AgPt in P63/mmc (with the lattice vectors of CoAg) was studied in DFT-LDA, where its calculated band-gap energy equals 0.00 eV.
Within DFT-LDA, GaBPSb in P3m1 (-0.8% biaxial strain in the (10-10) plane) is found to have a calculated band-gap energy of 0.47 eV.